1. Fr2CuAgO4 in #38: TM ΔH_f -0.8 eV/atom
2. Zr3Ga5 in #47: BLYP ΔH_f -0.4 eV/atom
3. Ca2IrSi in #38: RPA@r2SCAN ΔH_f -0.5 eV/atom
4. ZrCo2P2 in #164: DFT-r2SCAN ΔH_f -0.9 eV/atom
5. BiAlSe3 in R3m: rVV10 ΔH_f -0.5 eV/atom
6. Ti3Ge in #221: DFT-PBEsol ΔH_f -0.5 eV/atom
7. KRhSe2 in #166: DFT-r2SCAN ΔH_f -0.9 eV/atom
8. K3Tl2InO6 in #12: r2SCAN+D3(BJ)-ATM ΔH_f -1.4 eV/atom
9. Pt2AgSn in #225: rev-vdW-DF2 ΔH_f -0.1 eV/atom
10. La5AuS8 in #82: DFT-r2SCAN ΔH_f -2.2 eV/atom
11. Hf2Mo in #63: DFT-HSE06 ΔH_f 0.0 eV/atom
12. VRh in #221: RPA@PBEsol (remark: doubtful: it includes the strain energy of another functional's geometry) ΔH_f -0.2 eV/atom
13. chalcopyrite magnesium silicon nitride in #122: DFT-PBEsol ΔH_f -1.2 eV/atom
14. Ca2ScC3 in #71: DFT-HSE06 ΔH_f 0.2 eV/atom
15. Sn3S2Se in #63: DFT-r2SCAN ΔH_f -0.4 eV/atom
16. Mg3W2N6 in #139: DFT-HSE06 ΔH_f -0.4 eV/atom
17. HfSnTe4 in #156: HSE06+D3(BJ) ΔH_f -0.5 eV/atom
18. Ti2GaS in R3m: AM05 (remark: doubtful: it includes the strain energy of another functional's geometry) ΔH_f -0.9 eV/atom
19. HfZrCo2As2 in #115: DFT-HSE06 ΔH_f -0.8 eV/atom
20. KLi2As in Pmmn: TM ΔH_f -0.6 eV/atom
21. RbH2SI in #51: mBEEF ΔH_f -0.8 eV/atom
22. MgPb2SSe2 in #164: DFT (LDA) ΔH_f -0.9 eV/atom
23. SrRuRhP2 in #119: r2SCAN-L ΔH_f -1.0 eV/atom
24. Ca3ZnN2O in P4/mmm: MACE-MPA-0+D3(BJ) (machine-learned potential) ΔH_f -1.5 eV/atom
25. Na4TlI5 in #71: PET-MAD-S 1.6 (machine-learned potential) ΔH_f -1.4 eV/atom
26. La2TeSeHF in Imm2: DFT-r2SCAN ΔH_f -2.4 eV/atom
27. MgSeO4 (magnesium selenate) in #82: rev-vdW-DF2 (remark: doubtful: it includes the strain energy of another functional's geometry) ΔH_f -1.5 eV/atom; vs expt.: MgSeO4 (phase not stated): formation enthalpy -968.51 kJ/mol (298 K)
28. NiTeSe in #31: MACE-MPA-0 (machine-learned potential) ΔH_f -0.2 eV/atom
29. TaTi2N3 in #155: optB88-vdW ΔH_f -1.5 eV/atom
30. CaYPt2 in P4/mmm: DFT-HSE06 ΔH_f -1.2 eV/atom
31. AcScWO6 in #149: r2SCAN+D3(BJ) ΔH_f -3.3 eV/atom
32. NaSrP in #166: DFT (LDA) (remark: doubtful: it includes the strain energy of another functional's geometry) ΔH_f -0.8 eV/atom